Simulation summary

Within DFT-PBE, Sn4CuAu3 (P-3m1, no. 164) (remark: doubtful: the cell and its end members may not have kept one structure) is found to have an energy of mixing ΔE_mix (reference states: SnCu and SnAu, both in space group P63/mmc) of -8.586 meV atom⁻¹.